Calculated properties

FeTaV$_{2}$O$_{8}$ (space group #10); r2SCAN+U; calculated E$_{g}$^dir 1.00 eV
NaGaH4 (space group C2221); HSE06 hybrid DFT; calculated E$_{g}$^dir 5.81 eV
NaH$_{2}$SO$_{4}$(HSO$_{4}$) (space group #1); HSE06 hybrid DFT; calculated E$_{g}$^dir 7.91 eV
AuCl (space group Cmme); HSE06 hybrid DFT; calculated E$_{g}$^dir 3.02 eV